DFT results

[BLYP+D3(BJ)] Al5Sb2PAs2 (Cm, No. 8) (remark: doubtful: it includes the strain energy of another functional's geometry): E_mix (ref. Al5P3As2 and Al5Sb3As2, both Imm2) = 20.49 meV/atom